When rhombohedral V<sub>4</sub>Mo in R-3m is calculated with PET-MAD-S 1.6 (machine-learned potential), the single-crystal elastic constant C44 is 55.05 GPa, the ν<sub>VRH</sub> is 0.370, the v<sub>L</sub> (polycrystal) is 5.461 km/s, the polycrystalline transverse sound velocity is 2.478 km/s and the Θ<sub>D</sub> (elastic) is 346.0 K.

We ran HSE on a (001)-oriented film of IrBiO<sub>4</sub> (about 7 Å thick, orientation given in the ordered crystal's axes, with phosphorus in place of the outermost bismuth) and found that its valence band maximum below the vacuum level is 7.68 eV.

We ran r²SCAN+D3(BJ)-ATM on H6AsNO4 in I-42d and found that its theoretical largest energy gap near the Fermi level is 5.116 eV and its theoretical energy of the lowest unoccupied state relative to the highest occupied state is 5.116 eV.

When Zr<sub>Hf</sub> (18-fold site) in hexagonal Hf<sub>2</sub>Ni<sub>12</sub>P<sub>7</sub> in P-6 (substitution level 1/4) is calculated with N12 (remark: doubtful: it includes the strain energy of another functional's geometry), the substitution energy is -0.33 eV.

We ran r²SCAN on V<sub>B</sub>[0] in tetragonal tetraberyllium boride in P4/nmm (supercell size: 40 atoms) and found that its density of states within about 0.4 eV of the Fermi energy is 0.122 states/eV per atom.

We ran HSE on the (001) surface of orthorhombic La<sub>6</sub>ZnGa<sub>5</sub> in Immm (7.9 Å thin film) (remark: doubtful: it includes the strain energy of another functional's geometry) and found that its surface energy σ is 0.97 J/m².

We ran r²SCAN on a (100)-oriented film of iron digermanide (about 9 Å thick, with lead in place of the outermost germanium) and found that its net magnetic moment μ is 0.68 Bohr magnetons per atom.

We ran HSE03+SOC on the (0001) surface of trigonal Rh<sub>2</sub>Pt in P-3m1 (13.2 Å thin film) and found that its work function Φ is 5.14 eV.

We ran MACE-MPA-0 (machine-learned potential) on the (10-10) surface of trigonal Ti<sub>3</sub>MoAl<sub>2</sub> in P-3m1 (3.9 Å thin film) and found that its surface energy σ is 1.99 J/m².

When B substituting for Al in rhombohedral LaAlO3 in R-3c (1 in 8) is calculated with CAM-B3LYP, the theoretical largest energy gap near the Fermi level is 8.318 eV and the theoretical energy of the lowest unoccupied state relative to the highest occupied state is 8.318 eV. When undoped LaAlO3 (perovskite, R-3c) is measured, the band gap is 5.6 eV.

When the (10-10) surface of hexagonal Ru<sub>3</sub>Co in P6<sub>3</sub>/mmc (9.1 Å thin film) is calculated with mBEEF, the density of states within about 0.2 eV of the Fermi energy is 0.974 states/eV per atom, the near-E<sub>F</sub> spin polarization is 20.65 % and the largest single-site spin moment (m<sub>max</sub>) is 1.631 μB.

When the (001) surface of monoclinic Tl<sub>6</sub>SePo<sub>2</sub> in C2/m (8.2 Å thin film) is calculated with HSE12s (remark: doubtful: this k-mesh is coarse for a metal), the valence band maximum below the vacuum level is 4.25 eV.

We ran GGA-PBEsol on a vanadium-on-antimony substitution (3-fold site) in stibnite (antimony(III) sulfide) (substitution level 1/16) and found that its theoretical energy of the lowest unoccupied state relative to the highest occupied state is 0.153 eV.

We ran HSE on rock-salt InP in Fm-3m (remark: doubtful: the k-mesh, or the interpolation on it, may be too coarse) and found that its density of states within about 0.4 eV of the Fermi energy is 0.450 states/eV per atom.

We ran HSE on the (10-10) surface of hexagonal ZrCoZn in P-62m (5.9 Å thin film) (remark: doubtful: it includes the strain energy of another functional's geometry) and found that its surface energy σ is 2.03 J/m².

When triclinic Mg<sub>3</sub>ZnSi<sub>4</sub>N<sub>8</sub> in P1 is calculated with rev-vdW-DF2 (remark: doubtful: it includes the strain energy of another functional's geometry), the E<sub>form</sub> is -1.18 eV atom⁻¹.

We ran HSE on V<sub>P</sub>[0] in trigonal CaPtP in P-3m1 (54-atom supercell, referenced to the pure elements) (remark: doubtful: it includes the strain energy of another functional's geometry) and found that its formation energy E<sub>f</sub> is 2.90 eV.

When a neutral Zr vacancy (6-fold site) in Hf2Zr3N4 in P-3m1 (36-atom cell) is calculated with GGA-PBEsol, the density of states within about 0.4 eV of the Fermi energy is 0.389 states/eV per atom.

We ran GGA-PBEsol on a (110) film of LaAgCu (about 8 Å thick (on the ordered crystal's own axes)) and found that its a-axis lattice constant is 5.494 Å, its length of lattice vector b is 6.210 Å, its mean nearest-neighbour distance is 2.662 Å and its thickness between the outermost atoms is 6.663 Å.

When Cu substituting for Cd in MgCdHg2Se4 in I-42m (1 in 4) is calculated with r²SCAN, the a-axis lattice constant is 6.056 Å, the lattice constant c is 12.17 Å, the average distance from the impurity site to the 4 nearest atoms is 2.423 Å and the lattice volume change on a per-atom basis is -2.127 %.

When the (010) surface of orthorhombic In<sub>2</sub>Te in Cmcm (6.5 Å thin film) is calculated with GGA-PBEsol, the density of states within about 0.2 eV of the Fermi energy is 0.357 states/eV per atom.

When Cr<sub>Ti</sub> in trigonal TiPdGe in P31m (substitution level 1/9) is calculated with r²SCAN, the substitution energy is 1.54 eV.

We ran PET-MAD-S 1.6 (machine-learned potential) on orthorhombic ScNbB<sub>3</sub> in Cmcm and found that its E<sub>form</sub> is -0.92 eV atom⁻¹.

We ran DFT-LDA on Zr<sub>Nb</sub> in monoclinic TaNbO<sub>5</sub> in C2/m (substitution level 1/4) and found that its theoretical largest energy gap near the Fermi level is 1.858 eV and its theoretical energy of the lowest unoccupied state relative to the highest occupied state is 0.000 eV.

When the (101) surface of tetragonal IrCoGe<sub>4</sub> in P4/mmm (6.6 Å thin film) is calculated with HSE, the work function Φ is 4.82 eV.

When paraelectric barium aluminum oxide is calculated with HSE, the a-axis lattice constant is 5.209 Å and the lattice constant c is 8.888 Å. As measured, it has a = 5.224, c = 8.795 Å.

We ran r²SCAN on the (110) surface of orthorhombic Fe<sub>3</sub>PtPd<sub>2</sub> in Pmmm (6.5 Å thin film) and found that its density of states within about 0.2 eV of the Fermi energy is 0.671 states/eV per atom and its largest single-site spin moment (m<sub>max</sub>) is 3.290 μB.

When La3CeCo2Ni2N2 in Fmmm is calculated with SevenNet-l3i5 (machine-learned potential), the E<sub>form</sub> is -0.56 eV atom⁻¹.

When the (100) surface of Mg2HgZnSe4 in I-42m (11.9 Å film) is calculated with N12, the conduction band minimum below the vacuum level is 3.96 eV.

We ran DFT-LDA on Ta<sub>Ge</sub> in stannite Cu<sub>2</sub>HgGeS<sub>4</sub> (substitution level 1/4) and found that its theoretical energy of the lowest unoccupied state relative to the highest occupied state is 0.000 eV.

When a two-dimensional structure of monoclinic Pb<sub>2</sub>CdO<sub>2</sub>Cl<sub>2</sub> in C2/m (layer count 1) is calculated with optB88-vdW, the valence band maximum below the vacuum level is 6.09 eV.

When V<sub>Cr</sub>[0] (site 1 of 2) in tetragonal SrYCr<sub>2</sub>O<sub>8</sub> in I-4m2 (supercell size: 36 atoms) is calculated with DFT-LDA, the density of states within about 0.4 eV of the Fermi energy is 0.217 states/eV per atom, the near-E<sub>F</sub> spin polarization is -47.08 %, the cell spin magnetic moment is 1.458 μB and the largest single-site spin moment (m<sub>max</sub>) is 0.554 μB.